Simulation summary

Compound	Space group	Case	Functional	Electronic density of states near the Fermi level (within about 0.4 eV) [states/eV per atom]
TaMo3As4	Cmc21	+4.5% shear strain between [001] and [010]	vdW-DF-cx	0.594